Computed values

Hafnium on the silicon site in 3C-silicon carbide (space group F4̄3m) (N_defect = 1E+20 cm-3, zero defect charge) was studied in PBEsol (partly with r2SCAN force constants) + T-matrix and Boltzmann transport (remark: the same calculation in r2SCAN missed its lab check; from a small supercell, whose images affect the defect strongly), where its average inverse relaxation time for phonon-defect scattering at 2 THz (force-constant change ΔK only) equals 0.25 ns⁻¹, its average inverse relaxation time for phonon-defect scattering at 3 THz (force-constant change ΔK only) equals 1.4 ns⁻¹, its average inverse relaxation time for phonon-defect scattering at 4 THz (force-constant change ΔK only) equals 5.6 ns⁻¹, its average inverse relaxation time for phonon-defect scattering at 6 THz (force-constant change ΔK only) equals 69 ns⁻¹, its average inverse relaxation time for phonon-defect scattering at 8 THz (force-constant change ΔK only) equals 110 ns⁻¹ and its average inverse relaxation time for phonon-defect scattering at 12 THz (force-constant change ΔK only) equals 24 ns⁻¹.

Within PBEsol (partly with r2SCAN force constants) + T-matrix and Boltzmann transport, C on Zn's site in wurtzite ZnO (space group P63mc) (charge +2, C relaxed off the site, no free-carrier scattering, 1e20 defects/cm³) (remark: the same calculation in r2SCAN missed its lab check on dopants that give free carriers; the defect's scattering is probably a little low; rough, as an atom is too loosely held to be harmonic) is found to have an average inverse relaxation time for phonon-defect scattering at 1.5 THz (force-constant change ΔK only) of 140 ns⁻¹, an average inverse relaxation time for phonon-defect scattering at 2 THz (force-constant change ΔK only) of 99 ns⁻¹, an average inverse relaxation time for phonon-defect scattering at 3 THz (force-constant change ΔK only) of 110 ns⁻¹ and an average inverse relaxation time for phonon-defect scattering at 4 THz (force-constant change ΔK only) of 110 ns⁻¹.